Simulation summary

Calculations on rhombohedral Na2TaNbO6 [R3, No. 146] with MACE-MPA-0 (machine-learned potential) yield an elastic tensor component C44 of 47.47 GPa, a Poisson's ratio ν_H in the Hill approximation of 0.278, a polycrystalline longitudinal sound velocity of 5.807 km/s, an isotropic aggregate V_S of 3.220 km/s and a Debye characteristic temperature from elastic data of 461.3 K.
Calculations on Al3PAs2 [P3m1] (on the lattice of Ga3PAs2) with GFN1-xTB (tight binding) yield an elastic tensor component C44 of 24.52 GPa, a Poisson's ratio ν_H in the Hill approximation of 0.233, a polycrystalline longitudinal sound velocity of 5.067 km/s, an isotropic aggregate V_S of 2.990 km/s and a Debye characteristic temperature from elastic data of 344.4 K.
In the lab, W (Im-3m) shows a C44 of 161 GPa (bcc, single crystal, 298 K), a Poisson's ratio of 0.29 (soft), a longitudinal speed of sound of 5.18 km/s (ultrasonic), a transverse speed of sound of 2.909 km/s (cubic, 0 K) and a Debye temperature of 310 K (3-layer polytype, calorimetric, Debye curve fitted where Cm = half of 3R). With optB86b-vdW, we obtain for W [Im-3m] an elastic tensor component C44 of 141.9 GPa, a Poisson's ratio ν_H in the Hill approximation of 0.297, a polycrystalline longitudinal sound velocity of 5.210 km/s, an isotropic aggregate V_S of 2.799 km/s and a Debye characteristic temperature from elastic data of 370.6 K.
With PET-MAD-S 1.6 (machine-learned potential), we obtain for rhombohedral Hf3Ge3N8 [R3, No. 146] an elastic tensor component C44 of 44.40 GPa, a Poisson's ratio ν_H in the Hill approximation of 0.428, a polycrystalline longitudinal sound velocity of 4.932 km/s, an isotropic aggregate V_S of 1.750 km/s and a Debye characteristic temperature from elastic data of 250.1 K.
Calculations on Au4PbP10 [R3m] with PET-MAD-S 1.6 (machine-learned potential) yield an elastic tensor component C44 of 39.16 GPa, a Poisson's ratio ν_H in the Hill approximation of 0.285, a polycrystalline longitudinal sound velocity of 4.297 km/s, an isotropic aggregate V_S of 2.358 km/s and a Debye characteristic temperature from elastic data of 285.6 K.
With SevenNet-0 (machine-learned potential), we obtain for rhombohedral Nb3TaCo12 [R-3m, No. 166] an elastic tensor component C44 of 52.90 GPa.
Calculations on cubic AuLiGa [F-43m, No. 216] (using the AuZnGa cell parameters) with DFT-PBEsol yield an elastic tensor component C44 of 4.44 GPa, a Poisson's ratio ν_H in the Hill approximation of 0.464, a polycrystalline longitudinal sound velocity of 2.875 km/s, an isotropic aggregate V_S of 0.742 km/s and a Debye characteristic temperature from elastic data of 95.85 K.
Calculations on tetragonal GeSiO4 [I-4, No. 82] with SevenNet-0 (machine-learned potential) yield an elastic tensor component C44 of 23.29 GPa, a Poisson's ratio ν_H in the Hill approximation of 0.133, a polycrystalline longitudinal sound velocity of 4.447 km/s, an isotropic aggregate V_S of 2.894 km/s and a Debye characteristic temperature from elastic data of 374.5 K.
When Ti (P63/mmc) is measured, the Poisson's ratio is 0.35 (298 K). When Ti (phase not stated) is measured, the longitudinal speed of sound is 6070 m/s (polycrystal, 293 K, isotropic, unbounded solid) and the transverse speed of sound is 3125 m/s (polycrystal, 293 K, isotropic, unbounded solid). When Ti (α, P63/mmc) is measured, the Debye temperature is 420 K (calorimetric). Calculations on fcc Ti with DFT-PBE yield an elastic tensor component C44 of 58.74 GPa, a Poisson's ratio ν_H in the Hill approximation of 0.345, a polycrystalline longitudinal sound velocity of 5.840 km/s, an isotropic aggregate V_S of 2.839 km/s and a Debye characteristic temperature from elastic data of 367.2 K.
With DFT-PBEsol, we obtain for TaMo [Pm-3m] an elastic tensor component C44 of 73.32 GPa, a Poisson's ratio ν_H in the Hill approximation of 0.338, a polycrystalline longitudinal sound velocity of 5.125 km/s, an isotropic aggregate V_S of 2.538 km/s and a Debye characteristic temperature from elastic data of 334.3 K.
With MACE-MPA-0 (machine-learned potential), we obtain for tetragonal IrCoNiSi6 [I4mm, No. 107] an elastic tensor component C44 of 67.63 GPa, a Poisson's ratio ν_H in the Hill approximation of 0.373, a polycrystalline longitudinal sound velocity of 6.171 km/s, an isotropic aggregate V_S of 2.775 km/s and a Debye characteristic temperature from elastic data of 386.9 K.
Calculations on Hg3SSeTe [P3m1] with PET-MAD-S 1.6 (machine-learned potential) yield an elastic tensor component C44 of 10.72 GPa, a Poisson's ratio ν_H in the Hill approximation of 0.365, a polycrystalline longitudinal sound velocity of 2.834 km/s, an isotropic aggregate V_S of 1.305 km/s and a Debye characteristic temperature from elastic data of 140.3 K.
Calculations on hexagonal Sc2CdSnO6 [P-6m2, No. 187] with MACE-MPA-0+D3(BJ) (machine-learned potential) yield an elastic tensor component C44 of 43.11 GPa.
With Stillinger-Weber (force field), we obtain for trigonal Cd3ZnSe3Te [P3m1, No. 156] an elastic tensor component C44 of 27.11 GPa, a Poisson's ratio ν_H in the Hill approximation of 0.273, a polycrystalline longitudinal sound velocity of 4.022 km/s, an isotropic aggregate V_S of 2.246 km/s and a Debye characteristic temperature from elastic data of 245.6 K.
With DFT-PBEsol, we obtain for AuCu3-type YIn3 [Pm-3m] an elastic tensor component C44 of 32.18 GPa, a Poisson's ratio ν_H in the Hill approximation of 0.291, a polycrystalline longitudinal sound velocity of 3.703 km/s, an isotropic aggregate V_S of 2.010 km/s and a Debye characteristic temperature from elastic data of 232.2 K.
With PET-OMat-S (machine-learned potential), we obtain for trigonal SnPb5Si2 [P3m1, No. 156] an elastic tensor component C44 of 10.61 GPa.